Simulation summary

Q: What does r2SCAN give for Na2CuBr4 (Cmmm, #65)?
A: The ρ_calc is 3.685 g/cm³, the mean nearest-neighbour distance is 2.646 Å, the a-axis length is 8.508 Å, the b-axis length is 11.32 Å, the c-axis lattice parameter is 4.015 Å and the Cu-site bond length averaged over the 6 nearest neighbours is 2.642 Å.

Task: estimate the LDA result for RuGaF6 (R-3).
Answer: magnetic moment per atom 0.1 μB per atom